Relaxed structures from a DFT study of Al(N(CH3)2)2(hfac) adsorbed on Al/Cu-terminated η2-CuAl(001) (axes b < c < a)

They can include metastable forms and reference structures, such as a clean host or a free molecule. Learned potentials proposed many of the starting structures, and made any amorphous part.

A slab (Al73C9Cu66F6H13N2O2), relaxed in rev-vdW-DF2 with the first 96 atoms held:
171
Lattice="12.7364 0 0 -3.9308 11.6078 0 0 0 30" pbc="T T F"
Al 2.988 1.012 6
Al 9.356 1.012 6
Cu 0.957 2.48 6.026
Cu 7.325 2.48 6.026
Al 1.677 4.881 6
Al 8.045 4.881 6
Cu -0.354 6.35 6.026
Cu 6.015 6.35 6.026
Al 0.367 8.75 6
Al 6.735 8.75 6
Cu -1.664 10.219 6.026
Cu 4.704 10.219 6.026
Al 0.236 0.08 6.053
Al 6.604 0.08 6.053
Al -1.074 3.949 6.053
Al 5.294 3.949 6.053
Al -2.385 7.819 6.053
Al 3.984 7.819 6.053
Cu 3.058 3.192 7.314
Cu 9.426 3.192 7.314
Cu 1.748 7.061 7.314
Cu 8.116 7.061 7.314
Cu 0.438 10.931 7.314
Cu 6.806 10.931 7.314
Cu 5.284 1.789 7.399
Cu 11.652 1.789 7.399
Cu 3.973 5.659 7.399
Cu 10.341 5.659 7.399
Cu 2.663 9.528 7.399
Cu 9.031 9.528 7.399
Al 0.909 2.464 8.638
Al 7.277 2.464 8.638
Al -0.401 6.334 8.638
Al 5.967 6.334 8.638
Al -1.711 10.203 8.638
Al 4.657 10.203 8.638
Al 3.487 1.181 8.86
Al 9.855 1.181 8.86
Al 2.177 5.05 8.86
Al 8.545 5.05 8.86
Al 0.866 8.919 8.86
Al 7.235 8.919 8.86
Al 4.754 3.767 9.083
Al 11.123 3.767 9.083
Al 3.444 7.636 9.083
Al 9.812 7.636 9.083
Al 2.134 11.505 9.083
Al 8.502 11.505 9.083
Cu 1.69 0.572 10.321
Cu 8.059 0.572 10.321
Cu 0.38 4.442 10.321
Cu 6.748 4.442 10.321
Cu -0.93 8.311 10.321
Cu 5.438 8.311 10.321
Cu 2.605 3.039 10.406
Cu 8.974 3.039 10.406
Cu 1.295 6.908 10.406
Cu 7.663 6.908 10.406
Cu -0.015 10.777 10.406
Cu 6.353 10.777 10.406
Al 3.986 1.35 11.72
Al 10.354 1.35 11.72
Al 0.37 2.282 11.668
Al 6.738 2.282 11.668
Cu 4.707 3.75 11.694
Cu 11.075 3.75 11.694
Al 2.676 5.219 11.72
Al 9.044 5.219 11.72
Al -0.941 6.151 11.668
Al 5.427 6.151 11.668
Cu 3.397 7.62 11.694
Cu 9.765 7.62 11.694
Al 1.366 9.088 11.72
Al 7.734 9.088 11.72
Al -2.251 10.02 11.668
Al 4.117 10.02 11.668
Cu 2.086 11.489 11.694
Cu 8.455 11.489 11.694
Cu 1.75 0.593 12.982
Cu 8.119 0.593 12.982
Cu 0.44 4.462 12.982
Cu 6.808 4.462 12.982
Cu -0.87 8.331 12.982
Cu 5.498 8.331 12.982
Cu 2.666 3.059 13.067
Cu 9.034 3.059 13.067
Cu 1.355 6.928 13.067
Cu 7.723 6.928 13.067
Cu 0.045 10.798 13.067
Cu 6.413 10.798 13.067
Al 4.659 3.734 14.305
Al 11.028 3.734 14.305
Al 3.349 7.604 14.305
Al 9.717 7.604 14.305
Al 2.039 11.473 14.305
Al 8.407 11.473 14.305
Al 7.218 2.442 14.54
Al 5.912 6.312 14.527
Al 4.604 10.186 14.544
Al 0.937 2.425 14.644
Al -0.487 6.374 14.575
Al -1.749 10.166 14.647
Al 9.8 1.17 14.738
Al 2.157 5.045 14.692
Al 8.501 5.037 14.721
Al 0.832 8.9 14.703
Al 3.427 1.151 14.769
Al 7.2 8.903 14.756
Cu 11.787 1.862 16.032
Cu -0.037 4.298 16.011
Cu 4.144 5.705 16.044
Cu 5.413 1.861 16.057
Cu 6.275 4.263 16.133
Cu 10.47 5.707 16.07
Cu 4.958 8.146 16.145
Cu 2.817 9.583 16.057
Cu 7.558 0.409 16.162
Cu 9.197 9.531 16.172
Cu 1.184 0.432 16.288
Cu -1.484 8.118 16.457
Al 2.678 7.353 17.127
Al 1.277 11.262 17.053
Al 7.713 11.254 17.111
Cu 9.682 1.127 17.213
Al 3.968 3.517 17.174
Cu 8.395 4.921 17.186
Cu 2.046 4.969 17.17
Cu 0.718 8.838 17.153
Cu 7.04 8.858 17.238
Cu 3.247 1.224 17.295
Al 7.73 2.599 17.289
Al 6.409 6.454 17.257
Al 5.054 10.343 17.315
Al 10.529 3.546 17.409
Al 0.059 6.362 17.371
Al 9.023 7.295 17.482
Al -1.285 10.433 17.565
Al 1.052 2.689 17.718
O 11.31 3.71 18.978
Al -1.489 8.034 18.995
O -0.422 6.506 19.242
C -0.176 3.328 19.462
N 9.504 7.393 19.479
H 0.888 9.504 19.646
N -1.226 9.861 19.556
H 10.224 5.375 19.707
H 8.326 9.172 19.661
F 11.837 1.067 19.898
H -3.172 10.687 19.867
H 0.39 11.183 19.998
H 8.51 5.628 20.132
C 0.119 10.12 20.136
C 0.493 4.429 20.197
C 0.305 5.765 20.172
C 9.52 6.074 20.169
H 7.551 7.689 20.241
C 8.511 8.23 20.192
C -2.19 10.658 20.35
H 2.109 0.085 20.406
C -0.396 2.203 20.47
F 1.911 7.482 20.629
H 1.214 4.105 20.951
F 0.765 1.843 21.097
H 9.801 6.208 21.229
C 0.971 6.652 21.178
H 8.84 8.443 21.224
H 0.116 9.89 21.212
H -2.295 10.269 21.376
F 11.463 2.534 21.457
F 0.031 7.488 21.747
F 1.571 5.988 22.18

A slab (Al73C9Cu66F6H13N2O2), relaxed in rev-vdW-DF2 with the first 96 atoms held:
171
Lattice="12.7364 0 0 -3.9308 11.6078 0 0 0 30" pbc="T T F"
Al 2.988 1.012 6
Al 9.356 1.012 6
Cu 0.957 2.48 6.026
Cu 7.325 2.48 6.026
Al 1.677 4.881 6
Al 8.045 4.881 6
Cu -0.354 6.35 6.026
Cu 6.015 6.35 6.026
Al 0.367 8.75 6
Al 6.735 8.75 6
Cu -1.664 10.219 6.026
Cu 4.704 10.219 6.026
Al 0.236 0.08 6.053
Al 6.604 0.08 6.053
Al -1.074 3.949 6.053
Al 5.294 3.949 6.053
Al -2.385 7.819 6.053
Al 3.984 7.819 6.053
Cu 3.058 3.192 7.314
Cu 9.426 3.192 7.314
Cu 1.748 7.061 7.314
Cu 8.116 7.061 7.314
Cu 0.438 10.931 7.314
Cu 6.806 10.931 7.314
Cu 5.284 1.789 7.399
Cu 11.652 1.789 7.399
Cu 3.973 5.659 7.399
Cu 10.341 5.659 7.399
Cu 2.663 9.528 7.399
Cu 9.031 9.528 7.399
Al 0.909 2.464 8.638
Al 7.277 2.464 8.638
Al -0.401 6.334 8.638
Al 5.967 6.334 8.638
Al -1.711 10.203 8.638
Al 4.657 10.203 8.638
Al 3.487 1.181 8.86
Al 9.855 1.181 8.86
Al 2.177 5.05 8.86
Al 8.545 5.05 8.86
Al 0.866 8.919 8.86
Al 7.235 8.919 8.86
Al 4.754 3.767 9.083
Al 11.123 3.767 9.083
Al 3.444 7.636 9.083
Al 9.812 7.636 9.083
Al 2.134 11.505 9.083
Al 8.502 11.505 9.083
Cu 1.69 0.572 10.321
Cu 8.059 0.572 10.321
Cu 0.38 4.442 10.321
Cu 6.748 4.442 10.321
Cu -0.93 8.311 10.321
Cu 5.438 8.311 10.321
Cu 2.605 3.039 10.406
Cu 8.974 3.039 10.406
Cu 1.295 6.908 10.406
Cu 7.663 6.908 10.406
Cu -0.015 10.777 10.406
Cu 6.353 10.777 10.406
Al 3.986 1.35 11.72
Al 10.354 1.35 11.72
Al 0.37 2.282 11.668
Al 6.738 2.282 11.668
Cu 4.707 3.75 11.694
Cu 11.075 3.75 11.694
Al 2.676 5.219 11.72
Al 9.044 5.219 11.72
Al -0.941 6.151 11.668
Al 5.427 6.151 11.668
Cu 3.397 7.62 11.694
Cu 9.765 7.62 11.694
Al 1.366 9.088 11.72
Al 7.734 9.088 11.72
Al -2.251 10.02 11.668
Al 4.117 10.02 11.668
Cu 2.086 11.489 11.694
Cu 8.455 11.489 11.694
Cu 1.75 0.593 12.982
Cu 8.119 0.593 12.982
Cu 0.44 4.462 12.982
Cu 6.808 4.462 12.982
Cu -0.87 8.331 12.982
Cu 5.498 8.331 12.982
Cu 2.666 3.059 13.067
Cu 9.034 3.059 13.067
Cu 1.355 6.928 13.067
Cu 7.723 6.928 13.067
Cu 0.045 10.798 13.067
Cu 6.413 10.798 13.067
Al 4.659 3.734 14.305
Al 11.028 3.734 14.305
Al 3.349 7.604 14.305
Al 9.717 7.604 14.305
Al 2.039 11.473 14.305
Al 8.407 11.473 14.305
Al 7.205 2.444 14.527
Al -1.797 10.198 14.526
Al 4.614 10.179 14.542
Al 0.883 2.466 14.601
Al -0.437 6.293 14.558
Al 5.905 6.309 14.553
Al 3.451 1.133 14.748
Al 9.812 1.175 14.745
Al 8.489 5.036 14.72
Al 0.841 8.934 14.709
Al 2.11 5.041 14.801
Al 7.188 8.896 14.794
Cu 10.482 5.685 15.995
Cu -1.343 8.171 16.035
Cu 5.433 1.861 16.075
Cu 11.807 1.876 16.093
Cu 4.103 5.722 16.087
Cu 9.23 9.507 16.128
Cu 2.85 9.584 16.064
Cu 1.213 0.435 16.175
Cu 7.607 0.413 16.153
Cu -0.087 4.29 16.178
Cu 6.26 4.287 16.18
Cu 5.008 8.136 16.189
Al 3.879 3.515 17.113
Al 7.77 11.223 17.109
Al 1.391 11.273 17.149
Cu 3.316 1.135 17.242
Cu 9.726 1.114 17.233
Al 7.785 2.63 17.233
Cu 8.426 4.989 17.195
Al 2.663 7.383 17.176
Cu 0.737 8.909 17.183
Al 6.512 6.487 17.286
Cu 7.182 8.815 17.33
Al -1.278 10.348 17.261
Al 5.138 10.329 17.3
Al 10.476 3.553 17.417
Cu 1.921 5.041 17.381
Al -0.07 6.553 17.392
Al 1.219 2.581 17.566
Al 9.405 7.342 17.572
O -0.862 6.324 19.01
O 10.982 3.86 19.26
H 11.702 1.504 19.447
C -2.174 6.822 19.37
N 0.769 2.649 19.479
Al 0.003 4.561 19.533
H 0.449 0.564 19.81
F -1.176 8.959 19.859
C -0.071 1.528 19.97
H 2.621 1.689 19.974
H 2.669 3.478 20.007
C 9.978 4.466 20.013
C 9.764 5.793 20.057
F 8.785 2.404 20.241
C 2.05 2.599 20.238
C -2.039 8.009 20.318
H 1.191 7.03 20.432
F 9.483 8.617 20.481
H 8.944 6.144 20.687
C 9.246 3.504 20.906
H -0.267 1.627 21.05
N 0.516 5.163 21.163
H 1.855 2.585 21.319
C 1.216 6.421 21.348
F 8.189 4.076 21.52
H 2.283 6.26 21.615
F -1.607 7.687 21.566
F 10.075 3.022 21.878
H 0.764 7.02 22.162
H -0.087 3.469 22.279
C 0.449 4.42 22.404
H 1.453 4.199 22.828
H -0.098 5 23.175

A slab (Al73C9Cu66F6H13N2O2), relaxed in rev-vdW-DF2 with the first 96 atoms held:
171
Lattice="12.7364 0 0 -3.9308 11.6078 0 0 0 30" pbc="T T F"
Al 2.988 1.012 6
Al 9.356 1.012 6
Cu 0.957 2.48 6.026
Cu 7.325 2.48 6.026
Al 1.677 4.881 6
Al 8.045 4.881 6
Cu -0.354 6.35 6.026
Cu 6.015 6.35 6.026
Al 0.367 8.75 6
Al 6.735 8.75 6
Cu -1.664 10.219 6.026
Cu 4.704 10.219 6.026
Al 0.236 0.08 6.053
Al 6.604 0.08 6.053
Al -1.074 3.949 6.053
Al 5.294 3.949 6.053
Al -2.385 7.819 6.053
Al 3.984 7.819 6.053
Cu 3.058 3.192 7.314
Cu 9.426 3.192 7.314
Cu 1.748 7.061 7.314
Cu 8.116 7.061 7.314
Cu 0.438 10.931 7.314
Cu 6.806 10.931 7.314
Cu 5.284 1.789 7.399
Cu 11.652 1.789 7.399
Cu 3.973 5.659 7.399
Cu 10.341 5.659 7.399
Cu 2.663 9.528 7.399
Cu 9.031 9.528 7.399
Al 0.909 2.464 8.638
Al 7.277 2.464 8.638
Al -0.401 6.334 8.638
Al 5.967 6.334 8.638
Al -1.711 10.203 8.638
Al 4.657 10.203 8.638
Al 3.487 1.181 8.86
Al 9.855 1.181 8.86
Al 2.177 5.05 8.86
Al 8.545 5.05 8.86
Al 0.866 8.919 8.86
Al 7.235 8.919 8.86
Al 4.754 3.767 9.083
Al 11.123 3.767 9.083
Al 3.444 7.636 9.083
Al 9.812 7.636 9.083
Al 2.134 11.505 9.083
Al 8.502 11.505 9.083
Cu 1.69 0.572 10.321
Cu 8.059 0.572 10.321
Cu 0.38 4.442 10.321
Cu 6.748 4.442 10.321
Cu -0.93 8.311 10.321
Cu 5.438 8.311 10.321
Cu 2.605 3.039 10.406
Cu 8.974 3.039 10.406
Cu 1.295 6.908 10.406
Cu 7.663 6.908 10.406
Cu -0.015 10.777 10.406
Cu 6.353 10.777 10.406
Al 3.986 1.35 11.72
Al 10.354 1.35 11.72
Al 0.37 2.282 11.668
Al 6.738 2.282 11.668
Cu 4.707 3.75 11.694
Cu 11.075 3.75 11.694
Al 2.676 5.219 11.72
Al 9.044 5.219 11.72
Al -0.941 6.151 11.668
Al 5.427 6.151 11.668
Cu 3.397 7.62 11.694
Cu 9.765 7.62 11.694
Al 1.366 9.088 11.72
Al 7.734 9.088 11.72
Al -2.251 10.02 11.668
Al 4.117 10.02 11.668
Cu 2.086 11.489 11.694
Cu 8.455 11.489 11.694
Cu 1.75 0.593 12.982
Cu 8.119 0.593 12.982
Cu 0.44 4.462 12.982
Cu 6.808 4.462 12.982
Cu -0.87 8.331 12.982
Cu 5.498 8.331 12.982
Cu 2.666 3.059 13.067
Cu 9.034 3.059 13.067
Cu 1.355 6.928 13.067
Cu 7.723 6.928 13.067
Cu 0.045 10.798 13.067
Cu 6.413 10.798 13.067
Al 4.659 3.734 14.305
Al 11.028 3.734 14.305
Al 3.349 7.604 14.305
Al 9.717 7.604 14.305
Al 2.039 11.473 14.305
Al 8.407 11.473 14.305
Al 0.813 2.435 14.498
Al -0.455 6.316 14.548
Al -1.782 10.177 14.54
Al 4.593 10.174 14.539
Al 7.24 2.454 14.582
Al 5.947 6.323 14.604
Al 2.129 5.022 14.738
Al 8.509 5.032 14.72
Al 9.812 1.143 14.752
Al 0.798 8.905 14.775
Al 7.161 8.927 14.772
Al 3.391 1.157 14.857
Cu 5.409 1.865 16.036
Cu 11.809 1.834 16.081
Cu -0.117 4.288 16.15
Cu 4.132 5.691 16.074
Cu 10.491 5.707 16.06
Cu 2.82 9.577 16.06
Cu 9.175 9.566 16.08
Cu 1.231 0.411 16.191
Cu 7.58 0.443 16.186
Cu 6.274 4.266 16.166
Cu 4.97 8.099 16.217
Cu -1.41 8.151 16.171
Al 8.968 7.326 17.107
Al 2.652 7.37 17.097
Al 1.402 11.269 17.136
Al 1.379 2.645 17.191
Al 10.321 3.49 17.151
Cu 1.995 5.01 17.216
Cu 8.377 4.96 17.203
Al 7.73 11.225 17.156
Cu 9.684 1.122 17.25
Al 4.034 3.56 17.342
Al 0.004 6.479 17.323
Cu 7.05 8.816 17.288
Cu 0.702 8.883 17.294
Al 5.078 10.331 17.286
Al -1.28 10.356 17.305
Cu 3.36 1.162 17.472
Al 7.618 2.595 17.507
Al 6.278 6.34 17.583
O 4.324 3.362 19.23
O 6.894 2.57 19.29
C 3.944 1.949 19.401
N 5.913 5.885 19.512
H 3.776 6.031 19.517
C 5.041 1.102 19.843
C 6.371 1.359 19.778
H 4.636 7.578 19.802
F 1.697 2.613 19.96
Al 5.866 3.978 19.992
H 7.99 6.051 20.016
C 4.641 6.494 20.013
F 3.338 10.762 20.001
H 7.073 7.579 20.125
H 4.75 0.158 20.315
F 8.626 0.853 20.322
C 7.026 6.492 20.314
C 2.776 1.876 20.364
C 7.349 0.442 20.468
F 2.354 0.597 20.526
H 4.547 6.358 21.103
H 6.863 6.312 21.387
F 3.074 2.346 21.614
H 8.151 3.267 21.552
F 7.111 0.348 21.808
N 6.12 3.84 21.762
C 7.429 3.563 22.329
H 4.179 4.431 22.367
C 5.175 4.234 22.789
H 7.849 4.449 22.852
H 7.385 2.742 23.071
H 5.504 5.146 23.333
H 5.053 3.436 23.548

A slab (Al73C9Cu66F6H13N2O2), relaxed in rev-vdW-DF2 with the first 96 atoms held:
171
Lattice="12.7364 0 0 -3.9308 11.6078 0 0 0 30" pbc="T T F"
Al 2.988 1.012 6
Al 9.356 1.012 6
Cu 0.957 2.48 6.026
Cu 7.325 2.48 6.026
Al 1.677 4.881 6
Al 8.045 4.881 6
Cu -0.354 6.35 6.026
Cu 6.015 6.35 6.026
Al 0.367 8.75 6
Al 6.735 8.75 6
Cu -1.664 10.219 6.026
Cu 4.704 10.219 6.026
Al 0.236 0.08 6.053
Al 6.604 0.08 6.053
Al -1.074 3.949 6.053
Al 5.294 3.949 6.053
Al -2.385 7.819 6.053
Al 3.984 7.819 6.053
Cu 3.058 3.192 7.314
Cu 9.426 3.192 7.314
Cu 1.748 7.061 7.314
Cu 8.116 7.061 7.314
Cu 0.438 10.931 7.314
Cu 6.806 10.931 7.314
Cu 5.284 1.789 7.399
Cu 11.652 1.789 7.399
Cu 3.973 5.659 7.399
Cu 10.341 5.659 7.399
Cu 2.663 9.528 7.399
Cu 9.031 9.528 7.399
Al 0.909 2.464 8.638
Al 7.277 2.464 8.638
Al -0.401 6.334 8.638
Al 5.967 6.334 8.638
Al -1.711 10.203 8.638
Al 4.657 10.203 8.638
Al 3.487 1.181 8.86
Al 9.855 1.181 8.86
Al 2.177 5.05 8.86
Al 8.545 5.05 8.86
Al 0.866 8.919 8.86
Al 7.235 8.919 8.86
Al 4.754 3.767 9.083
Al 11.123 3.767 9.083
Al 3.444 7.636 9.083
Al 9.812 7.636 9.083
Al 2.134 11.505 9.083
Al 8.502 11.505 9.083
Cu 1.69 0.572 10.321
Cu 8.059 0.572 10.321
Cu 0.38 4.442 10.321
Cu 6.748 4.442 10.321
Cu -0.93 8.311 10.321
Cu 5.438 8.311 10.321
Cu 2.605 3.039 10.406
Cu 8.974 3.039 10.406
Cu 1.295 6.908 10.406
Cu 7.663 6.908 10.406
Cu -0.015 10.777 10.406
Cu 6.353 10.777 10.406
Al 3.986 1.35 11.72
Al 10.354 1.35 11.72
Al 0.37 2.282 11.668
Al 6.738 2.282 11.668
Cu 4.707 3.75 11.694
Cu 11.075 3.75 11.694
Al 2.676 5.219 11.72
Al 9.044 5.219 11.72
Al -0.941 6.151 11.668
Al 5.427 6.151 11.668
Cu 3.397 7.62 11.694
Cu 9.765 7.62 11.694
Al 1.366 9.088 11.72
Al 7.734 9.088 11.72
Al -2.251 10.02 11.668
Al 4.117 10.02 11.668
Cu 2.086 11.489 11.694
Cu 8.455 11.489 11.694
Cu 1.75 0.593 12.982
Cu 8.119 0.593 12.982
Cu 0.44 4.462 12.982
Cu 6.808 4.462 12.982
Cu -0.87 8.331 12.982
Cu 5.498 8.331 12.982
Cu 2.666 3.059 13.067
Cu 9.034 3.059 13.067
Cu 1.355 6.928 13.067
Cu 7.723 6.928 13.067
Cu 0.045 10.798 13.067
Cu 6.413 10.798 13.067
Al 4.659 3.734 14.305
Al 11.028 3.734 14.305
Al 3.349 7.604 14.305
Al 9.717 7.604 14.305
Al 2.039 11.473 14.305
Al 8.407 11.473 14.305
Al -0.487 6.302 14.523
Al -1.791 10.177 14.548
Al 9.857 1.181 14.632
Al 0.876 2.447 14.564
Al 5.91 6.302 14.559
Al 4.65 10.221 14.622
Al 7.29 2.465 14.652
Al 2.125 5.056 14.747
Al 3.442 1.147 14.762
Al 8.483 5.056 14.756
Al 0.799 8.889 14.765
Al 7.203 8.881 14.753
Cu 11.798 1.834 16.011
Cu 1.214 0.435 16.128
Cu 5.431 1.855 16.096
Cu -0.071 4.253 16.109
Cu 4.133 5.687 16.08
Cu 10.505 5.663 16.087
Cu 2.81 9.562 16.063
Cu 9.16 9.652 16.134
Cu 7.522 0.41 16.194
Cu -1.424 8.143 16.153
Cu 4.966 8.157 16.196
Cu 6.287 4.232 16.269
Cu 9.681 1.068 17.026
Al 1.262 11.215 17.014
Al 2.657 7.343 17.128
Al 9.042 7.386 17.125
Al 3.937 3.482 17.176
Cu 8.425 4.959 17.249
Cu 7.07 8.966 17.243
Cu 3.274 1.134 17.275
Cu 1.994 4.947 17.25
Al 0.002 6.442 17.272
Al 6.431 6.496 17.302
Cu 0.672 8.833 17.267
Al -1.346 10.338 17.325
Al 10.474 3.453 17.425
Al 1.17 2.533 17.506
Al 4.972 10.296 17.516
Al 7.776 2.582 17.638
Al 7.858 11.435 17.594
O 11.183 3.625 19.11
Al 9.174 0.72 19.332
H 2.429 10.866 19.288
H 5.874 1.154 19.482
N 4.52 10.494 19.486
C 12.04 0.634 19.556
C 0.102 1.934 19.624
N 7.787 2.103 19.649
C -0.443 3.21 19.64
H 2.842 9.211 19.751
C 3.121 10.27 19.895
H 6.396 9.609 19.976
O 10.737 0.803 20.128
F -0.004 5.535 20.107
F -2.542 11.18 20.081
C 6.422 1.821 20.157
H 1.047 1.871 20.173
H 5.852 2.767 20.205
H 9.371 3.432 20.23
H 4.987 8.545 20.2
C 5.356 9.58 20.307
H 7.728 4.113 20.38
C 8.336 3.2 20.501
C 0.23 4.267 20.53
F 8.394 10.011 20.458
C 8.879 11.28 20.467
F 1.57 4.11 20.639
H 2.973 10.527 20.959
H 6.445 1.385 21.169
H 5.317 9.863 21.373
H 8.31 2.898 21.562
F 0.092 0.056 21.773
F -0.291 4.179 21.783
